Simulation summary

| Formula | Space group | System | Method | Remark | Result |
|---|---|---|---|---|---|
| Zr5CN4 | C2/m, No. 12 | - | DFT-r2SCAN | - | minimum first-shell coordination distance d_min of Zr 2.272 angstrom; longest Zr–X distance (X = first-shell neighbor) 2.341 angstrom |
| Zr2Mo5CrN8 | P2/m, No. 10 | - | DFT-PBEsol | - | minimum first-shell coordination distance d_min of Zr 2.227 angstrom; longest Zr–X distance (X = first-shell neighbor) 2.263 angstrom |
| double perovskite MgLa2ZrO6 | - | - | DFT-PBEsol | - | minimum first-shell coordination distance d_min of Zr 2.080 angstrom; longest Zr–X distance (X = first-shell neighbor) 2.095 angstrom |
| baddeleyite (ZrO2) | - | - | DFT-PBEsol | - | minimum first-shell coordination distance d_min of Zr 2.050 angstrom; longest Zr–X distance (X = first-shell neighbor) 2.252 angstrom |
| Ba2ZrFeO6 | Fm-3m, No. 225 | P = 12 GPa | DFT-PBE | - | minimum first-shell coordination distance d_min of Zr 2.070 angstrom; longest Zr–X distance (X = first-shell neighbor) 2.070 angstrom |
| cubic CoZrF6 | Fm-3m, No. 225 | (110) biaxial strain, ε = +2% | DFT-r2SCAN | doubtful: the cells may differ in a second way, such as a distortion that only some of them made, so their differences needn't come from the stated change | minimum first-shell coordination distance d_min of Zr 2.007 angstrom |
| Zr3CN2 | C2/m | - | DFT-PBE | - | minimum first-shell coordination distance d_min of Zr 2.286 angstrom; longest Zr–X distance (X = first-shell neighbor) 2.347 angstrom |
| Hf3Zr2C4N | Cm | - | DFT-PBEsol | - | minimum first-shell coordination distance d_min of Zr 2.299 angstrom; longest Zr–X distance (X = first-shell neighbor) 2.332 angstrom |